Calculated properties

Hg₂AlIn₇Sb₈Te₂ [Pm] | PBEsol | enthalpy of mixing ΔH_mix from the R3m end members HgIn₄Sb₄Te and HgAl₄Sb₄Te: 4.238 meV/atom